isolated TiO₂(101) slab of 4 cation layers cleaved from bulk anatase (I41/amd), 2×1 cell, with 1 NH3 taken up on each face per 39 Å² cell | r²SCAN on r²SCAN+rVV10 geometries (remark: not checked against measurements; these methods wrongly put other TiO2 phases below rutile) | E − E(bulk P42/mnm rutile + free NH₃) at 0 K: 27.2 meV per cation | energy of the parent bulk crystal relative to bulk rutile (P42/mnm): -42.5 meV per cation